First-principles data

NiPdF₆ [R3̄, no. 148] by classical Monte Carlo in a field (on HSE06's couplings and r2SCAN+U's moments) -> maximum magnetocaloric entropy change per unit volume at 5 T 96.8 mJ/(cm³ K), peak specific magnetic entropy change (ΔB = 5 T) 19.6 J/(kg K)